Ti2Pb in Cmcm; hybrid DFT (HSE06) (remark: doubtful: it relaxed to a cell whose proportions differ from the given one's by over 8%); compression modulus: 112 GPa
Zn₃Sr₂ in Immm, orthorhombic; DFT-PBEsol; compression modulus: 32 GPa